Calculated properties

OH-terminated amorphous SiO2 (4.1 OH nm⁻²), reaction O-H* + WCl5 → O-WCl4* + HCl at a full inhibitor layer of bis(dimethylamino)dimethylsilane (bound by SiMe2(NMe2)2 + H* → SiC4H12N* + C2H7N; 2.1 per nm²), A = 1.45 nm², P = 10 Pa by transition-state theory on rev-vdW-DF2//r2SCAN+rVV10 (remark: not checked against measurements; an unconfirmed saddle; one patch of a glass that a learned potential made; the slab has a lower form; with estimated vibrations) => log10 of the net rate per site in s⁻¹, ignoring competing reactions (250 °C) -3.1, log10 of the net rate per site in s⁻¹, ignoring competing reactions (400 °C) -2.5, log10 of the net rate per site in s⁻¹, ignoring competing reactions (550 °C) -2.0
hexafluoroacetylacetone (enol) adsorbed on bare Co(0001), coverage 0.68 per nm², intact by r2SCAN+rVV10 (remark: this method missed its lab check) => adsorption energy (negative if bound) -1.90 eV
OH-terminated amorphous HfO2 (6.7 OH nm⁻²), bis(ethylcyclopentadienyl)ruthenium adsorbed on a full inhibitor layer of 3-hexyne (bound by hexyne + H* → C6H11*; 2.5 per nm²), less one molecule per cell,, 1.19 nm² supercell by r2SCAN+rVV10 (remark: crowded by its periodic images; one patch of a glass that a learned potential made) => shortest distance from the molecule's H to the surface's H 1.91 Å, height of the precursor's Ru above the undisturbed layer's top heavy atom -0.9 Å, net Bader charge of the adsorbed molecule 0.03 e
4H-carborundum (P63mc, hexagonal), hafnium replacing silicon (Hf_Si), lattice site of multiplicity 2 and Wyckoff letter a, bonded to 4 C, bond lengths averaging 1.88 Å by HSE06 => only stable charge 0.00 e
Cd-doped monoclinic ZrO2 (P21/c) with Cd on 3.12% of cation sites and charge-compensating vacancies on 1.56% of O sites, zero stress, one Zr31CdO63 special quasirandom structure (SQS) by r2SCAN+rVV10 => mean Born effective charge of Cd 2.47 e, mean Born effective charge of Zr 5.28 e, mean Born effective charge of O -2.64 e
molecule of N2 occupying an interstice of the amorphous InGaZnO4 network, site next to a void, relaxing at q = 0 to an N2 molecule with no N–metal bonds, Fermi level at the CBM, referenced to gas-phase N2 by HSE06 (remark: a learned potential made the glass; not checked against measurements; without dispersion; one site in one model) => formation energy (charge 0) 0.70 eV
gas-phase dissociative attachment (e + Hf(NH2)2 → NH2⁻ + Hf(NH2)) by B2GP-PLYP-D3(BJ)//ωB97X-D3(BJ) (remark: not checked against measurements; the spin-orbit correction may lower a closed shell slightly too much) => thermochemical threshold energy at 0 K 3.83 eV
180° domain wall on the (11-20) plane in wurtzite MgTe, armchair inversion domain wall, biaxial strain of +3% normal to the polar axis by r2SCAN+rVV10 (remark: this method missed its lab check) => expansion across the wall 8 pm
amorphous In-Ga-Zn oxide (In:Ga:Zn = 1:3:6), O atom (bonded to 1 Ga and 2 Zn; 3.35 Å from the defect) at interstitial H (charge -1; as a hydroxyl; nearest metals Zn at 2.3 Å, Zn at 2.4 Å, Ga at 2.4 Å, Zn at 2.7 Å and Zn at 2.9 Å) by r2SCAN (remark: such values missed their lab check; a learned potential made the glass; metals trap two of the electrons, and in HSE06 such forms are almost never as stable as charge +1) => quadrupole coupling C_Q of ¹⁷O 4.71 MHz, field-gradient asymmetry η 0.87
wurtzite gallium mononitride (P63mc, hexagonal), zirconium replacing gallium (Zr_Ga), net charge +1 e by r2SCAN (remark: such values missed their lab check, which had only other elements) => initial-state Ga 2p binding-energy shift from the perfect crystal (mean over 6 atoms 3.2 Å from the defect's centre) 0.47 eV, initial-state Ga 2p binding-energy shift from the perfect crystal (mean over 6 atoms 3.3 Å from the defect's centre) 0.47 eV
the C11b MoSi2(110) / 4 atomic planes of hcp Ti(0001) / C11b MoSi2(110) junction, listed from the bottom up, matched at 3:7:3 surface cells, strained by up to 0.6%, each crystal's close-packed rows turned from the last one's by 19° then 19° by LAK + Landauer transport (remark: the same calculation in r2SCAN missed its lab check on sharp joins of pure metals; an idealized interface; sensitive to the cell, as the crystal has few channels) => specific resistance 27.6 fΩ m², mean electron reflection probability 74.2 %, Landauer conductance per area 0.02690 ×10¹⁵ S/m²
Ti in place of Hf at the 180° domain wall on (010) in polar orthorhombic (Pca21) HfO2, with the tetragonal pattern reversed and the polar layers in register, which is locally Pbca, charge 0, defect at (0, 0, 0) of the non-polar parent's cell, one defect per 53 Å² of wall, wall moving with oxygen crossing the cation plane by r2SCAN+rVV10 (remark: not checked against measurements) => barrier for the wall to step through the defect (easier direction) 0.721 eV, barrier for the wall to step through the defect (harder direction) 0.736 eV, highest overall climb for the wall to pass the defect (easier direction) 0.874 eV, highest overall climb for the wall to pass the defect (harder direction) 0.875 eV, barrier for the same area of wall without the defect 0.826 eV
Mg solute at the Σ5 (210)[001] STGB in bcc Mo, Mo-site substitution, solute areal density 1.13 nm⁻² by LAK + Landauer transport (remark: the same calculation in r2SCAN missed its lab check on pure metals' clean boundaries; may not be converged) => specific resistance added to the clean boundary's 0.063 fΩ m², specific resistance 1.05 fΩ m², mean electron reflection probability 55.2 %, Landauer conductance per area 0.5230 ×10¹⁵ S/m²
gaseous AsMe2(OtBu) by PBE0-D3(BJ) => dipole moment 0.47 D, HOMO energy -6.58 eV, calculated HOMO-LUMO gap 6.42 eV, zero-point energy 523.7 kJ/mol, standard entropy at 298 K 450 J/(mol K), harmonic wavenumber of the strongest infrared band 1224 cm-1
layered hexagonal (held flat) GaN with Mg on 8.33% of the cation sites and Ti on 8.33% of the cation sites, stress-free, one quasi-random Ga40Mg4Ti4N48 cell by r2SCAN (remark: the same calculation in HSE06 missed its lab check) => calculated band gap (counting any defect levels) 1.80 eV
clean TiN(100), surface Ti atom (bonded to 5 N, and to Br of the adsorbate; level with the adsorbate-free surface's top heavy atom) beside reacted HBr (split into Br (on Ti) and H (on Ti)), θ = 0.86 nm⁻² by r2SCAN+rVV10 (remark: other products may be lower) => shortest bond length Ti-N 2.13 Å, longest bond length Ti-N 2.17 Å, bond length Ti-Br (to the adsorbate) 2.52 Å
Ti/TiC(100) (single adatom, bare surface), not reacted with the substrate by PBEsol (remark: the same calculation in r2SCAN+rVV10 missed its lab check) => binding energy against the free atom (positive if bound) 4.55 eV
amorphous Ga-Zn-O with Ga:Zn = 1:2, O atom (bonded to 2 Ga and 1 Zn; 3.40 Å from the defect) at an O vacancy (charge 0; the missing O was bonded to 1 Ga and 2 Zn; nearest metals Ga at 1.5 Å, Zn at 1.6 Å, Zn at 2.0 Å, Ga at 3.1 Å and Zn at 3.6 Å) by r2SCAN (remark: such values missed their lab check; a learned potential made the glass; the sign means little, as η is near 1) => quadrupole coupling C_Q of ¹⁷O 3.48 MHz, field-gradient asymmetry η 0.93
C6* (chain) → 2 CCC* on Al-terminated RuAl(100), chain-C6: a chain of bare carbon atoms by r2SCAN+rVV10//rev-vdW-DF2 (remark: not checked against measurements) => reaction energy (each species adsorbed separately) 1.39 eV
amorphous In-Ga-Zn oxide (In:Ga:Zn = 4:2:3), O atom (bonded to 3 In; to 4 In without the defect; 2.15 Å from the defect) at interstitial H (charge -1; as a hydroxyl; nearest metals Zn at 2.4 Å, In at 2.6 Å, In at 2.6 Å, In at 3.0 Å and In at 3.0 Å) by r2SCAN (remark: such values missed their lab check; a learned potential made the glass; it may ionize in a larger cell; metals trap two of the electrons, and in HSE06 such forms are almost never as stable as charge +1; includes a lasting rearrangement of the glass) => quadrupole coupling C_Q of ¹⁷O 4.37 MHz, field-gradient asymmetry η 0.59
columbium carbide (Fm-3m, cubic), diffusion of interstitial tungsten by PBEsol on r2SCAN geometries (remark: not checked against measurements; the ideal crystal is unstable in this method) => migration barrier (in all three dimensions) 0.31 eV, solution energy at the highest saddle (against bulk W) 10.72 eV
Si-terminated bare CoSi2(111) surface (outermost trilayer Si-Co-Si), surface Si atom (bonded to 3 Co and 2 Si, and to Ta of the adsorbate; 0.1 Å above the adsorbate-free surface's top heavy atom) beside reacted Ta(NMe2)5 (split into C8H24N4Ta (on Co and Si) and C2H6N (on Si)), θ = 0.91 nm⁻² by r2SCAN on r2SCAN+rVV10 geometries (remark: other products may be lower) => Bader charge of Si (ground state) 0.38 e, Bader charge of Si (with the core hole, counting its charge) -0.49 e
the aqueous cleavage of the Si-C bond of Si(OH)2F-CH3 (a cluster model of a low-k organosilicate) by water, 3 further explicit waters, in pure water, direct path with no adduct by r2SCAN-D4/SMD//B3LYP-D4 (remark: this method missed its lab check; the change with temperature is unreliable) => log10 of the Eyring rate per bond in s⁻¹ (80 °C, in pure water) -12.8, log10 of the Eyring rate per bond in s⁻¹ (160 °C, in pure water) -9.8
h-boron nitride, nitrogen monovacancy (V_N), at the measured lattice, charge +1, atom: N with 3 B at 1.41 to 1.48 Å, 2.5 Å from the defect by r2SCAN ΔSCF (remark: such values missed their lab check) => core-level N 1s binding-energy shift (relative to the perfect crystal) 1.27 eV, initial-state part of the N 1s shift (relative to the perfect crystal) 1.41 eV, final-state (screening) part of the N 1s shift (relative to the perfect crystal) -0.14 eV
gaseous CuFCl, name: chlorofluorocopper by binary-encounter-Bethe (BEB) theory on Hartree-Fock orbitals with an ωB97M-V threshold (remark: not checked against measurements; Hartree-Fock's electronic state may differ from DFT's) => total electron-impact ionization cross section at 12 eV 0.0386 Å², total electron-impact ionization cross section at 15 eV 0.678 Å², total electron-impact ionization cross section at 20 eV 2.04 Å², total electron-impact ionization cross section at 30 eV 4.10 Å², total electron-impact ionization cross section at 50 eV 6.03 Å², total electron-impact ionization cross section at 70 eV 6.63 Å²
clean Pt(111) surface, dichlorobis(cyclopentadienyl)hafnium adsorbed, 1.07 nm² supercell by optB88-vdW//r2SCAN+rVV10 (remark: not checked against measurements; a lower, reacted state exists; its electronic state is in doubt) => molecular adsorption energy (negative if bound) -1.32 eV
In-Ga-Zn oxide (amorphous, 2:1:2 metal atomic ratio), Zn atom (bonded to 4 O; 3.39 Å from the defect) at interstitial H (charge +1; as a hydroxyl; nearest metals In at 2.6 Å, In at 2.7 Å, Zn at 2.7 Å, Zn at 2.8 Å and Zn at 3.0 Å) by LAK on r2SCAN geometries (remark: such values missed their lab check; a learned potential made the glass) => quadrupole coupling C_Q of ⁶⁷Zn 24.8 MHz
In-Ga-Zn oxide (amorphous, 1:2:1 metal atomic ratio), O vacancy (charge +1; the missing O was bonded to 1 In, 2 Ga and 1 Zn; nearest metals Ga at 1.9 Å, Zn at 2.0 Å, In at 2.3 Å, Ga at 2.5 Å and Ga at 3.1 Å) by LAK on r2SCAN geometries (remark: not checked against measurements; a learned potential made the glass; this form is never the stable one in HSE06) => standard deviation of the whole ESR pattern from In, Ga and H hyperfine splittings 50.3 mT, standard deviation of the whole ESR pattern from In, Ga and H hyperfine splittings (without the nucleus that adds most) 32.5 mT, participation ratio of the spin (as a share of a cell of about 170 atoms) 0.066
Li–Hf pair (neutral atoms, isolated), different orbitals for different spins, lowest state found by scalar-relativistic r2SCAN => net number of unpaired spins (0.9 Å apart) 1, net number of unpaired spins (1 Å apart) 1, net number of unpaired spins (1.1 Å apart) 1, net number of unpaired spins (1.2 Å apart) 1, net number of unpaired spins (1.3 Å apart) 1, net number of unpaired spins (1.4 Å apart) 1
aqueous [HfF(OH)4(H2O)2]⁻, capped trigonal prismatic, singlet by ωB97M-V/SMD//B3LYP-D4 with 12 explicit outer waters => total intrinsic atomic orbital charge on the outer waters -0.52 e
a single Co adatom on Cu(100) with Si in a quarter of its top layer by transition-state theory on RPBE with r2SCAN+rVV10's prefactor (remark: not checked against measurements; the adatom is metastable, as it's lower once it enters or rearranges the surface; the added element's arrangement is assumed) => rate per path of hopping in the easiest direction (25 °C) 3.1e-06 s⁻¹, rate per path of hopping in the easiest direction (100 °C) 0.014 s⁻¹, rate per path of hopping in the easiest direction (250 °C) 210 s⁻¹, rate per path of hopping in the easiest direction (400 °C) 43000 s⁻¹
interstitial-type H defect near the interface of a monoclinic HfO2(001) layer on non-crystalline SiO2, 2.3 Å from interface 2 on the monoclinic HfO2 side, bound to 1 O in charge state +1 and 2 Hf in charge state -1 by HSE06 (remark: one site in one model; its depth differs with its charge) => net spin moment (charge state -1) 0.00 μB, length of the H atom's shortest bond, to Hf (charge state -1) 2.058 Å, intrinsic atomic orbital (IAO) charge of the H atom (charge state -1) -0.30 e